We ran HSE on VCr5S8 (F-43m) and found that its Heyd–Scuseria–Ernzerhof (HSE06) energy gap E_g is 0.64 eV.
When lutetium oxyfluoride (LuOF) (I41md) is calculated with r²SCAN, the heat of formation is -3.93 eV atom⁻¹.
We ran r²SCAN on Cu2Co15Y2 (R-3m) and found that its theoretical density is 8.14 g cm⁻³, its E_hull (compound itself excluded from the hull) is 27 meV atom⁻¹, its cohesion energy is 4.63 eV atom⁻¹ and its total density of states (TDOS) at E_F is 0.67 per eV per atom.
When KB2H7 (P212121) is calculated with r²SCAN, the electronic contribution to the dielectric constant from r2SCAN is 2.30.